Simulation summary

Calculations on cubic copper cobalt selenide Cu3CoSe4 [P-43m] with DFT-r2SCAN (remark: doubtful: it includes the strain energy of another functional's geometry) yield a ΔHf of -0.2 eV atom⁻¹.
With DFT-r2SCAN, we obtain for monoclinic Sc-Co-Cu-Au compound Sc2Co3Cu3Au [Cm] a magnetic moment per atom of 0.4 μ_B/atom.
Calculations on tetragonal sodium mercury tin selenide Na2HgSnSe4 [I-4] with DFT (LDA) yield a hole effective mass (harmonic mean over directions) of 0.430 m0.
Calculations on monoclinic Fe-Pt-Ni compound FePtNi2 [Pm] with r2SCAN+rVV10 yield a magnetic moment per atom of 1.3 μ_B/atom.
Calculations on monoclinic calcium yttrium hafnium phosphide CaY2HfP4 [P2/m] with DFT-PBEsol yield a density of states N(E) averaged over approximately EF ± 0.4 eV of 0.163 states/eV per atom.
Calculations on cubic cesium rubidium iron fluoride Cs2RbFeF6 (1 1 0) [Fm-3m] (9.7 Å thick) with DFT-HSE06 yield a VBM depth below vacuum of 7.3 eV.
With vdW-DF2, we obtain for the (101) surface of Fe2Si [P4/mmm] (10.5 Å film) a density of states N(E) averaged over approximately EF ± 0.2 eV of 0.698 states/eV per atom, an electron spin polarization in an energy window around EF of -14.43 % and a highest spin magnetic moment among all atomic sites of 2.599 μ_B.
Calculations on neutral interstitial Sr in tetragonal strontium palladium tin antimonide Sr2Pd4SnSb3 [P-4m2] (30-atom cell, chemical potentials of the pure elements) with DFT-PBEsol yield an E_f of 2.3 eV.
With DFT-r2SCAN, we obtain for Ge substituting for Ga (4-fold site) in CaCoGa4 [Cmcm] (3.12% Ge) a cell length a of 4.061 angstrom, a b-axis lattice constant of 15.56 angstrom, a c lattice constant of 6.489 angstrom, an average nearest-neighbor distance at the 4-coordinate dopant site of 2.438 angstrom and a volumetric strain based on volume per atom of -0.135 %.
Calculations on tetragonal hafnium niobium nitride HfNb2N (1 0 0) [P4/nmm] (4.9 Å thick) with DFT-r2SCAN yield a calculated Eg of 0.0 eV.
Calculations on tetragonal Ag-Cu compound Ag3Cu (1 1 0) [P4/mmm] (8.0 Å thick) with HSE03 yield a calculated Eg of 0.0 eV.
With rev-vdW-DF2, we obtain for a neutral missing Ti atom in monoclinic tungsten titanium tin sulfide WTi2SnS8 [C2/m] (36-atom cell, chemical potentials of the pure elements) (remark: doubtful: it includes the strain energy of another functional's geometry) an E_f of 5.9 eV.
Calculations on a neutral missing Mg atom in orthorhombic magnesium iron aluminum oxide MgFeAlO4 [Imma] (calculated in a cell of 28 atoms) with DFT-r2SCAN yield a mean outward relaxation of the nearest neighbours around the defect of 0.091 angstrom and a greatest distance moved by any host atom of 0.129 angstrom.
With r2SCAN+SOC, we obtain for tetragonal Sr-Ca-Pd compound SrCa2Pd2 (1 0 0) [P4/mbm] (11.8 Å thick) (remark: doubtful) a density of states N(E) averaged over approximately EF ± 0.2 eV of 0.361 states/eV per atom.
With HSE06+D3(BJ), we obtain for a neutral Se vacancy (site 1 of 3) in HfTiSe3Te [Pm] (24-atom cell, from the pure elements) (remark: doubtful: it includes the strain energy of another functional's geometry) an E_f of 3.7 eV.
Calculations on an As dopant on a Te site (5-fold site) in monoclinic cesium rubidium telluride CsRbTe3 [Cc] (1/18 substitution) with DFT-PBEsol yield a ΔE_sub of 0.8 eV.
Calculations on Co substituting for Ni in Ti3Ni [Pm-3n] (1 in 8) with BEEF-vdW yield a density of states N(E) averaged over approximately EF ± 0.4 eV of 1.417 states/eV per atom.
With r2SCAN+rVV10, we obtain for YScMn2CSi2 [Cm] a magnetic moment per atom of 0.5 μ_B/atom.
Calculations on CaRh2Si2 [I4/mmm] with SCAN+rVV10 yield a density of states N(E) averaged over approximately EF ± 0.2 eV of 0.284 states/eV per atom.
With DFT-PBEsol, we obtain for a Cu dopant on an Ir site (14-fold site) in tetragonal magnesium iridium zinc boride Mg2Ir5ZnB2 [P4/mbm] (1/20 substitution) (remark: doubtful) a ΔE_sub of 0.4 eV.
Calculations on a Mo dopant on a Sc site (next to 3 C) in rhombohedral Sc8C3O [R-3m] (1/16 substitution) with DFT (LDA) yield a density of states N(E) averaged over approximately EF ± 0.4 eV of 0.745 states/eV per atom.
With DFT-r2SCAN, we obtain for a Sn dopant on an Al site (site 1 of 5) in rhombohedral Al5Ga2P4Sb3 [R3m] (5% Sn substitution) a cell length a of 4.096 angstrom, a c lattice constant of 70.02 angstrom and a volumetric strain based on volume per atom of 0.880 %.
Calculations on HfSc2Ru2Ga [I4/mmm] with DFT-PBEsol yield a density of states N(E) averaged over approximately EF ± 0.4 eV of 0.394 states/eV per atom, a GH of 70.92 GPa, an isotropic Young's modulus in the Voigt–Reuss–Hill (VRH) scheme of 182.2 GPa, a highest Γ-point phonon frequency of the simulation cell of 310.3 cm^-1, a ΔE_mix vs. P4/mmm Sc3Ru2Ga and P4/mmm Hf3Ru2Ga of -23.64 meV/atom and a Poisson's ratio (Voigt–Reuss–Hill average) of 0.284.
With DFT-r2SCAN, we obtain for a Ga dopant on a B site in cubic hafnium boride HfB12 [Fm-3m] (8.33% Ga substitution) a density of states N(E) averaged over approximately EF ± 0.4 eV of 0.115 states/eV per atom.
Calculations on the (100) surface of Ba2MnO4 [I4/mmm] (9.8 Å film) with HSE03 (remark: not the ground state) yield a workfunction of 3.7 eV.
With DFT-r2SCAN, we obtain for monoclinic Sr-Pd-Ga compound SrPd2Ga [C2/m] a cell length a of 9.900 angstrom, a b-axis lattice constant of 5.715 angstrom and a c lattice constant of 8.860 angstrom.
With DFT-PBEsol, we obtain for tetragonal Ir5Mg2B2As [P4/mbm] a density of states N(E) averaged over approximately EF ± 0.4 eV of 0.269 states/eV per atom.
Calculations on a 2D sheet of rhombohedral CdSrAsI [R-3m] (1 layer thick) with r2SCAN+D3(BJ) yield a ΔHf of -1.3 eV atom⁻¹.
Calculations on Ta substituting for Mg in MgCu2SiS4 [Pmn21] (1 in 4) with DFT-HSE06 yield a cell length a of 7.563 angstrom, a b-axis lattice constant of 6.482 angstrom, a c lattice constant of 6.188 angstrom, an average nearest-neighbor distance at the 4-coordinate dopant site of 2.420 angstrom and a volumetric strain based on volume per atom of -0.073 %.
With DFT-PBEsol, we obtain for neutral H at an interstitial site in tetragonal thorium ruthenium silicide ThRuSi3 [I4mm] (calculated in a cell of 25 atoms) a density of states N(E) averaged over approximately EF ± 0.4 eV of 0.385 states/eV per atom.
With DFT-r2SCAN, we obtain for a neutral Mg-on-Ir antisite in SrMg8Ir4 [I4/mmm] (52-atom cell, from the pure elements) (remark: doubtful) an E_f of 0.7 eV.
Calculations on monoclinic Ge4Sn5SiC6 [Cm] with DFT-r2SCAN yield a mean nearest-neighbour (NN) distance of silicon for a coordination number of 2 of 1.948 angstrom and a mean nearest-neighbour (NN) distance of tin for a coordination number of 2 of 2.235 angstrom.